quadruple perovskite Cu$_3$Fe$_4$HoO$_{12}$ was studied in r2SCAN+U, where its avg. Bader charge (Ho) equals 2.23 e, its avg. Bader charge (Cu) equals 1.27 e, its avg. Bader charge (Fe) equals 1.93 e and its avg. Bader charge (O) equals -1.15 e. Within r2SCAN, B33 HfPt (Cmcm) is found to have an avg. Bader charge (Hf) of 1.85 e and an avg. Bader charge (Pt) of -1.85 e. Within r2SCAN, Zr2Mo (Fd-3m) is found to have an avg. Bader charge (Zr) of 0.83 e and an avg. Bader charge (Mo) of -1.67 e. Within r2SCAN, Cu$_6$PdPt (P4/mmm) is found to have an avg. Bader charge (Pd) of -0.39 e, an avg. Bader charge (Pt) of -0.69 e and an avg. Bader charge (Cu) of 0.18 e. F$_7$Na$_3$Pb (Cm) was studied in r2SCAN, where its avg. Bader charge (Na) equals 0.91 e, its avg. Bader charge (Pb) equals 2.50 e and its avg. Bader charge (F) equals -0.75 e. FeGaCl6 (Cm) was studied in r2SCAN+U+rVV10, where its avg. Bader charge (Fe) equals 1.61 e, its avg. Bader charge (Ga) equals 1.64 e and its avg. Bader charge (Cl) equals -0.54 e. OPSc$_2$ (R-3m) was studied in r2SCAN, where its avg. Bader charge (Sc) equals 1.68 e, its avg. Bader charge (P) equals -1.81 e and its avg. Bader charge (O) equals -1.54 e. K$_4$PoSe (P4/mmm) was studied in r2SCAN+rVV10, where its avg. Bader charge (K) equals 0.77 e, its avg. Bader charge (Po) equals -1.51 e and its avg. Bader charge (Se) equals -1.57 e.